Calculations on S on N's site next to a vacancy of Ga in wurtzite GaN (P63mc) (charge 0, spin 1, about C1 symmetry, nucleus: Ga with 4 N at 1.93 to 1.96 Å, 1.93 Å from the atom with the most spin, the lower in isotropic coupling's size of 2 such) with DFT-HSE06 (remark: the isotropic part lacks core polarization) yield an isotropic hf interaction constant a of ⁶⁹Ga of -50.1 MHz and a ⁶⁹Ga anisotropic hyperfine parameter b (A∥ = a + 2b) of 0.67 MHz.